First-principles data

Calculations on a Ca₅Pd₆Ge₆(1 1 0) slab in Im3̄m, No. 229 with RPA, on RPBE's structures yield a CO adsorption energy E_ads calculated within the random-phase approximation (RPA) of -1.52 eV.
With GW (G0W0 from r2SCAN), we obtain for Rb4SnO4 in P-1 (start: r²SCAN) a calculated bandgap of 4.70 eV.
Calculations on SrCu₂GeS₄ in I4̄2m, No. 121 with HSE06 yield a calculated bandgap of 1.84 eV. In experiments on SrCu2GeS4 (trigonal), the band gap is 2.8 eV.
With r2SCAN, we obtain for PbNi₂F₆ in P3̄1m, No. 162 (face: (1 0 1)) a minimum surface energy among terminations of the (101) plane of 0.49 J m-2.
Calculations on MnIr₃ in P6₃/mmc, No. 194 with r2SCAN yield a lowest E_f (antisite pair) of -0.07 eV.
Calculations on PbSb2Te4 in R-3m with the study of doping limits (r2SCAN+rVV10, against HSE06's band edges) yield an E_CBM − E_pin for n-type doping of 0.38 eV and a Fermi-level limit for hole doping, measured upward from the top of the valence band of -0.08 eV.
Calculations on MgHgSi2As4 in I-42m with r2SCAN+rVV10 yield a heat of formation of -0.14 eV per atom.
Calculations on Hf₅NiSn₃ in P6₃/mcm, No. 193 with PBEsol yield a net magnetization of 0.00 μ_B/atom.
With r2SCAN, we obtain for TbFeSi in P4/nmm, No. 129 a heat of formation of -0.55 eV per atom.
With r2SCAN, we obtain for a Co₄Rh(2 0 1̄) slab in P2₁/m, No. 11 a γ_surf of 2.23 J m-2.
With r2SCAN, we obtain for Pt₃CuZn₄ in I4/mmm, No. 139 a heat of formation of -0.51 eV per atom.
With HSE06, we obtain for chalcopyrite lithium indium diselenide in I4̄2d, No. 122 a calculated min. direct gap of 2.60 eV and a calculated band gap in the presence of spin-orbit coupling of 2.48 eV. In the lab, LiInSe2 (Pna21) shows a band gap of 2.86 eV and a band gap of 2.83 eV (298 K).
With r2SCAN, we obtain for a Ti₂Nb₃Mo₄(0001) slab in P3̄m1, No. 164 an electron work function of 3.77 eV.
Calculations on RbHf2Br9 in P2/c with G0W0 from r2SCAN yield a minimum direct gap from r²SCAN-based G₀W₀ of 5.46 eV and an energy difference between the lowest direct and fundamental quasiparticle gaps (G₀W₀, r²SCAN starting point) of 0.10 eV.
Calculations on the (11-20) surface of TaRhGa in P63/mmc with r2SCAN yield a γ_surf of 2.06 J m-2.
Calculations on a Hf₂TaMn₃(1 0 0) slab in P4/mmm, No. 123 (no spin) with r2SCAN yield a γ_surf of 3.00 J m-2.
Calculations on the V_{In}⁰ defect in InAlN₂ in Pna2₁, No. 33 (In-rich) with r2SCAN yield an E_form of 6.20 eV.
Calculations on a dibromodichlorosilane(1 1 1) slab in P2₁/c, No. 14 with r2SCAN+rVV10 yield a γ_surf of 0.09 J m-2.
Calculations on a Sc₆WO₁₂(0001) slab in R3̄, No. 148 with HSE06, as a correction to r2SCAN yield an electron affinity (EA) from the HSE06 hybrid functional of 2.98 eV and an ionization energy (HSE06) of 7.77 eV.
Calculations on Sr₃AgZr₄(AsO₄)₈ in P1, No. 1 with r2SCANh yield a mean atomic volume of 14.8 Å³ per atom.
With HSE06, we obtain for Ba2Zn(PO4)2 in C2/m a calculated bandgap of 5.43 eV.
Calculations on Na₂CuAs in Cmcm, No. 63 with PBEsol yield a modulus of rigidity (G) of 20 GPa and a tensile modulus of 50 GPa.
With r2SCAN+U, we obtain for the v_{Ti}⁰ defect in LiTiVO₄ in P4₃22, No. 95 (Ti-rich) an E_form of 6.18 eV.
With r2SCAN, we obtain for a HfZr₃(112̄1) slab in P6₃/mmc, No. 194 a γ_surf of 1.96 J m-2.
Calculations on the (010) surface of Ca2NiWO6 in P21/c with r2SCAN+U yield a H adsorption energy at an anion site of -0.07 eV.
With r2SCAN+U, we obtain for CrTi₂F₉ in Cm, No. 8 a calculated min. direct gap of 1.68 eV.
Calculations on ScAsO3 in Pnma with HSE06 yield a calculated bandgap of 3.25 eV.
With G0W0 from HSE06, we obtain for Ag₂InGaS₄ in I4̄, No. 82 (start: HSE06) a minimum direct energy gap Eg from HSE06-based G₀W₀ of 2.20 eV and a smallest vertical gap relative to the band gap Eg, both from HSE06-based G₀W₀ of 0.00 eV.
With r2SCAN, we obtain for a La₃RhIr(1 0 0) slab in C2/m, No. 12 an electron work function of 2.55 eV.
Calculations on La₂Pt₆Al in R3̄m, No. 166 with r2SCAN yield a modulus of rigidity (G) of 38 GPa and a tensile modulus of 105 GPa.
Calculations on a CaLa₂SnO₆(112̄0) slab in R3̄, No. 148 with r2SCAN yield an ionization potential (IP) of 5.67 eV.
Calculations on the (211) surface of Zr3Zn3N in Fd-3m with PBEsol yield a γ_surf of 1.97 J m-2.